Calculated properties

With DFT (r2SCAN), we obtain for AlZn₂CuSe₄ (space group No. 121) (evaluated at temperature T = 600 K) a frequency below which heat is carried in 100 nm grains (50%) of 48 cm-1 and a frequency below which heat is carried in 100 nm grains (90%) of 98 cm-1. With r2SCAN+U, we obtain for SrMnP₂O₈ (space group No. 147) (evaluated at temperature T = 600 K) a frequency below which heat is carried in 100 nm grains (50%) of 172 cm-1 and a frequency below which heat is carried in 100 nm grains (90%) of 513 cm-1. With DFT (r2SCAN), we obtain for AlLiSi (space group No. 216) (evaluated at temperature T = 600 K) a frequency below which heat is carried in 100 nm grains (50%) of 160 cm-1 and a frequency below which heat is carried in 100 nm grains (90%) of 271 cm-1. With r2SCAN+rVV10, we obtain for ZrOTe (space group No. 129) (evaluated at temperature T = 300 K) a frequency below which heat is carried in 100 nm grains (50%) of 84 cm-1 and a frequency below which heat is carried in 100 nm grains (90%) of 438 cm-1. With r2SCAN+rVV10, we obtain for YBa₂Se₃ (space group No. 12) (evaluated at temperature T = 300 K) a frequency below which heat is carried in 100 nm grains (50%) of 56 cm-1 and a frequency below which heat is carried in 100 nm grains (90%) of 98 cm-1. Calculations on NbP₂S₈ (space group No. 118) (evaluated at temperature T = 600 K) with DFT (r2SCAN) yield a frequency below which heat is carried in 100 nm grains (50%) of 39 cm-1 and a frequency below which heat is carried in 100 nm grains (90%) of 108 cm-1. Calculations on CaBa₄Se₅ (space group No. 166) (evaluated at temperature T = 600 K) with r2SCAN+rVV10 yield a frequency below which heat is carried in 100 nm grains (50%) of 57 cm-1 and a frequency below which heat is carried in 100 nm grains (90%) of 99 cm-1. With DFT (r2SCAN), we obtain for Ca2TeF2 (space group I4/mmm) (at 600 K) a frequency below which heat is carried in 100 nm grains (50%) of 82 cm-1 and a frequency below which heat is carried in 100 nm grains (90%) of 277 cm-1. With DFT (r2SCAN), we obtain for MgAg₅SbO₆ (space group No. 163) (evaluated at temperature T = 600 K) a frequency below which heat is carried in 100 nm grains (50%) of 67 cm-1 and a frequency below which heat is carried in 100 nm grains (90%) of 408 cm-1. With DFT (r2SCAN), we obtain for ZrCrCuS₄ (space group No. 8) (evaluated at temperature T = 300 K) a frequency below which heat is carried in 100 nm grains (50%) of 51 cm-1 and a frequency below which heat is carried in 100 nm grains (90%) of 156 cm-1. Calculations on TmCuS2 (space group Pnma) (at 300 K) with DFT (r2SCAN) yield a frequency below which heat is carried in 100 nm grains (50%) of 46 cm-1 and a frequency below which heat is carried in 100 nm grains (90%) of 126 cm-1. With r2SCAN+rVV10, we obtain for NaCl-type barium selenide (evaluated at temperature T = 300 K) a frequency below which heat is carried in 100 nm grains (50%) of 67 cm-1 and a frequency below which heat is carried in 100 nm grains (90%) of 100 cm-1. With DFT (r2SCAN), we obtain for TiCu₄Te₄ (space group No. 121) (evaluated at temperature T = 600 K) a frequency below which heat is carried in 100 nm grains (50%) of 36 cm-1 and a frequency below which heat is carried in 100 nm grains (90%) of 69 cm-1. Calculations on SrBa₂B₆O₁₂ (space group No. 167) (evaluated at temperature T = 300 K) with DFT (r2SCAN) yield a frequency below which heat is carried in 100 nm grains (50%) of 47 cm-1 and a frequency below which heat is carried in 100 nm grains (90%) of 112 cm-1. With DFT (r2SCAN), we obtain for gallium phosphite (space group No. 176) (evaluated at temperature T = 300 K) a frequency below which heat is carried in 100 nm grains (50%) of 56 cm-1 and a frequency below which heat is carried in 100 nm grains (90%) of 175 cm-1. With r2SCAN+U+rVV10, we obtain for VNaCs₂Cl₆ (space group No. 225) (evaluated at temperature T = 300 K) a frequency below which heat is carried in 100 nm grains (50%) of 41 cm-1 and a frequency below which heat is carried in 100 nm grains (90%) of 194 cm-1.